First-principles data

InGa2AlO6 (R3, no. 146), ordering with R3 symmetry, 50% of pairs unlike; r²SCAN (remark: doubtful: it includes the strain energy of another functional's geometry); energy per atom referenced to the R3-ordered phase with 54% unlike pairs: 12.87 meV/atom